formula	symmetry	case	theory	result
LiCdAl₃Si₃O₁₂	No. 147	-	r2SCAN	magnetic moment 0.00 μB per atom
Ca₆MnCu₂₂ intermetallic	No. 225	-	r2SCAN	density 6.22 g/cm³; energy above competing phases 34 meV/atom; cohesive energy 3.58 eV/atom; states at Fermi level 0.35 per eV per atom
CsLiAl2Te2S2	C2/m	-	r²SCAN+rVV10	shear modulus 7 GPa; Young's modulus 18 GPa
TiV2Tc2	P4/mmm	-	r2SCAN	density 8.22 g/cm³; energy above competing phases 18 meV/atom; cohesive energy 5.76 eV/atom; states at Fermi level 0.50 per eV per atom
Li3BiZn2O6	P3112	(0001) surface	r²SCAN+rVV10	surface energy 1.11 J/m²
Rb₆K₂Na₃InAl₄F₂₄	No. 166	-	r2SCAN	magnetic moment 0.00 μB per atom
cubic perovskite BaNbO₃	-	-	r²SCAN+rVV10	density 6.76 g/cm³; energy above competing phases -25 meV/atom; cohesive energy 6.70 eV/atom; states at Fermi level 0.25 per eV per atom
radium indium telluride (RaIn₂Te₄)	No. 66	-	HSE06	calculated least direct gap 2.20 eV